1. SmIrIn2 in Cmcm: r2SCAN+rVV10 Wulff shape elongation 1, Wulff shape flatness 1.11, area fraction of the dominant facet family in the Wulff shape 32 %, surface energy weighted by Wulff facet area fractions 1.31 J m⁻², 5 nm particle formation energy -0.447 eV/atom, sphericity of the Wulff shape 0.95
2. Zr2TcIn in Fm-3m: r²SCAN shear modulus 39 GPa, E-modulus 106 GPa